Calculated properties

According to r2SCAN, an O atom (bonded to 2 In and 2 Ga; 2.95 Å from the defect) at an O vacancy (charge 0; the missing O was bonded to 2 Ga and 1 Zn; nearest metals Ga at 1.4 Å, Ga at 1.5 Å, Zn at 2.1 Å, Ga at 2.8 Å and Ga at 3.7 Å) in amorphous 2:1:1 indium-gallium-zinc oxide (remark: such values missed their lab check; a learned potential made the glass) has a quadrupole coupling C_Q of ¹⁷O of 1.41 MHz and a field-gradient asymmetry η of 0.38.

At the rev-vdW-DF2 level, HfN(100) slab with Hf/N termination carrying adsorbed Hf(N(CH3)2)(NH) (remark: this method missed its lab check; the program warned about an electronic state) shows a formation energy (against Hf(s), CH4(g), NH3(g) and H2(g)) of -0.46 eV.

According to ωB97M(2)//PBE0-D3(BJ), the gas-phase reaction Co(thd)3 → Co(thd)2 + thd (thd: 2,2,6,6-tetramethyl-3,5-heptanedionato) (remark: not checked against measurements; the functionals disagree widely) has a bond dissociation enthalpy at 298 K of 298.0 kJ/mol.

At the r2SCAN on HSE06 geometries level, the In_Hf-v_O complex in m-hafnium(IV) oxide (charge -2, spin 1/2, on the O site with 3 Hf at a mean 2.08 Å, about C1 symmetry, nucleus: Hf with 6 O at 2.10 to 2.24 Å, with the most spin) (remark: hardly checked against measurements for such a metal; the orbital term is left out, and may be large; the isotropic part lacks core polarization) shows an isotropic ¹⁷⁷Hf hyperfine coupling a of -25.8 MHz and an axial ¹⁷⁷Hf hyperfine coupling b (A∥ = a + 2b) of 7.31 MHz.

According to HSE06, monoclinic (P21/c) HfO2 with Si on 6.25% of the cation sites and uncompensated vacancies on 1.56% of the O sites (stress-free, one quasi-random Hf30Si2O63 cell) (remark: not checked against measurements) has a mean static permittivity (at fixed strain) of 17.2, a mean optical permittivity of 4.28, a lowest principal static permittivity (at fixed strain) of 14.7, a middle principal static permittivity (at fixed strain) of 17.4 and a highest principal static permittivity (at fixed strain) of 19.5.

According to RPA+rSE@PBEsol//r2SCAN+rVV10, HCl/Ge(100)-(2×1)-Cl (one Cl bonded to each dimer atom) (adsorbed without dissociation, 0.78/nm²) (remark: not checked against measurements) has an adsorption energy (negative if bound) of -0.16 eV.

At the scalar-relativistic CCSD(T) level, an isolated pair of neutral Ga and Ag atoms (lowest electronic state found, relative to the separate atoms) (remark: not checked against measurements) shows an interaction energy (0.7 Å apart) of 665.3 eV, an interaction energy (0.8 Å apart) of 408.0 eV, an interaction energy (0.9 Å apart) of 257.5 eV, an interaction energy (1 Å apart) of 164.3 eV, an interaction energy (1.1 Å apart) of 103.3 eV and an interaction energy (1.2 Å apart) of 64.30 eV.

At the r2SCAN+rVV10 level, the reaction In(CH3)3(g) → In(CH3)2* + CH3* (dissociative adsorption) at the two atoms of one dimer (bare As and bare As) on clean GaAs(001)-β2(2×4) (the dimer is a top one, 2.55 nm² cell) shows a zero-point correction to the activation barrier (from the adsorbed state) of 0.01 eV, a zero-point correction to the transition-state energy (relative to the separated reactants) of 0.04 eV, a zero-point correction to the adsorption energy before reaction of 0.03 eV and a zero-point correction to the reaction energy (from the separated reactants to the product) of 0.08 eV.

According to r2SCAN + a Boltzmann size-effect model, osmium (space group P63/mmc, #194) ((10-11) surface orientation, in-plane transport direction orthogonal to [-12-10], no grain boundaries, purely diffuse surface scattering) has a thin-film resistivity at 295 K (5 nm thick) of 12.3 μΩ cm, a thin-film resistivity at 295 K (10 nm thick) of 9.22 μΩ cm and a thin-film resistivity at 295 K (20 nm thick) of 7.68 μΩ cm.

At the r2SCAN+rVV10 level, one Ne atom in non-crystalline Nb2O5 (at the bottleneck of one simulation cell, within a ring of 7 Nb and 7 O, centered 1.17 Å from the nearest atom of the unperturbed glass, shortest contact Ne···O 2.35 Å) (remark: a learned potential made the glass; bonds of the glass change; the top is approximate, as no saddle converged) shows a length of the hop over the barrier of 4.3 Å, a largest net move of an atom of the glass in the hop over the barrier of 0.3 Å, a barrier of that single hop from its shallower side (at coarser settings) of 0.26 eV and a barrier of that single hop from its deeper side (at coarser settings) of 0.58 eV.

According to ωB97M-V/SMD//B3LYP-D4, the formation of SiH2(NH2)(GeH3) and GeH4 from NH3 and SiH2(GeH3)2 in aqueous solution (in pure water, 1 M undissociated molecules, continuum solvation only) (remark: checked against only a few measurements) has a Gibbs energy of reaction at 25 °C of -20.3 kJ/mol and an electronic energy of reaction of -11.3 kJ/mol.

According to detailed balance with unit sticking on r2SCAN+rVV10//rev-vdW-DF2, Si2H6 adsorbed on Mo/Si-terminated tetragonal MoSi2(110) (remark: the same calculation in rev-vdW-DF2 missed its lab check on binding energies; an adsorbate has partly split) has a log10 of the desorption rate constant in s⁻¹ (200 °C) of -7.1, a log10 of the desorption rate constant in s⁻¹ (300 °C) of -2.9 and a log10 of the desorption rate constant in s⁻¹ (400 °C) of 0.1.

According to HSE06 on r2SCAN geometries, a Zn atom (bonded to 4 O; 3.15 Å from the defect) at interstitial H (charge -1; as a hydroxyl; nearest metals Zn at 2.3 Å, Zn at 2.5 Å, Zn at 2.6 Å, In at 2.7 Å and Zn at 3.0 Å) in amorphous indium-zinc oxide (1:3 In:Zn) (remark: such values missed their lab check; a learned potential made the glass; it may ionize in a larger cell; metals trap two of the electrons, and in HSE06 such forms are almost never as stable as charge +1) has a quadrupole coupling C_Q of ⁶⁷Zn of 15.2 MHz.

At the B2GP-PLYP-D3(BJ)//ωB97X-D3(BJ) level, the gas-phase ion-pair formation e⁻ + MgCl(OMe) → Mg(OMe)⁺ + Cl⁻ + e⁻ (remark: not checked against measurements) shows a thermochemical threshold energy at 0 K of 8.60 eV.

According to r2SCAN, an O atom (bonded to 3 In and 1 Ga; 3.55 Å from the defect) at an O vacancy holding one H (charge +1; as H on metal; the missing O was bonded to 3 In and 1 Ga; nearest metals Ga at 1.9 Å, In at 2.2 Å, In at 2.4 Å, In at 2.6 Å and Ga at 3.6 Å) in amorphous InGaZnO4 (a-InGaZnO4) (remark: not checked against measurements; a learned potential made the glass; without the cell's charged background, about 0.2 eV higher per unit of positive charge; with the core hole its sign may differ) has an initial-state O 1s binding-energy shift (relative to its element's mean in the defect-free film) of 0.49 eV and an initial-state O 1s binding-energy shift (relative to the same atom without the defect) of 0.12 eV.

According to rev-vdW-DF2, H adatom on Ir(111) precovered with 3.9 C atoms per nm² (surface cell area 1.03 nm²) (remark: the layer rearranges into a lower form than its reference; the search may have missed a lower arrangement of the layer) has a net Bader charge on the adsorbate of -0.05 e, a work function change on adsorption of -0.01 eV and a highest harmonic wavenumber of the adsorbate of 2128 cm-1.